We ran r²SCAN on an In atom (bonded to 5 O; 3.87 Å from the defect) at an O vacancy holding one H (charge +1; as H on metal; the missing O was bonded to 2 In and 1 Ga; nearest metals In at 2.0 Å, In at 2.2 Å, Ga at 2.9 Å, Ga at 3.1 Å and Zn at 3.2 Å) in low-density non-crystalline InGaZnO₄ (mass density 5.53 g/cm³) (remark: not checked against measurements; a learned potential made the glass; without the cell's charged background, about 0.2 eV higher per unit of positive charge; with the core hole its sign may differ) and found that its initial-state In 1s core-level binding energy shift relative to the In average in the defect-free film is 0.08 eV and its initial-state indium 1s core-electron binding energy minus that of the same atom without the defect is 0.09 eV. When an In atom (bonded to 5 O; 2.84 Å from the defect) at interstitial H (charge +1; as a hydroxyl; nearest metals In at 2.7 Å, In at 2.7 Å, In at 2.8 Å, In at 2.8 Å and In at 2.9 Å) in non-crystalline In–Ga–Zn oxide with [In]:[Ga]:[Zn] = 10:1:1 is calculated with r²SCAN (remark: not checked against measurements; a learned potential made the glass; without the cell's charged background, about 0.2 eV higher per unit of positive charge; with the core hole its sign may differ), the initial-state In 1s core-level binding energy shift relative to the In average in the defect-free film is 0.54 eV and the initial-state indium 1s core-electron binding energy minus that of the same atom without the defect is 0.19 eV. When an In atom (bonded to 6 O; 2.86 Å from the defect) at interstitial H (charge -1; as a hydroxyl; nearest metals In at 2.6 Å, In at 2.7 Å, In at 2.7 Å, In at 2.8 Å and In at 2.9 Å) in amorphous In₂O₃ (a-In₂O₃) is calculated with r²SCAN (remark: not checked against measurements; a learned potential made the glass; it may ionize in a larger cell; metals trap two of the electrons, and in HSE06 such forms are almost never as stable as charge +1; without the cell's charged background, about 0.2 eV higher per unit of positive charge; with the core hole its sign may differ), the initial-state In 1s core-level binding energy shift relative to the In average in the defect-free film is 0.38 eV and the initial-state indium 1s core-electron binding energy minus that of the same atom without the defect is 0.17 eV.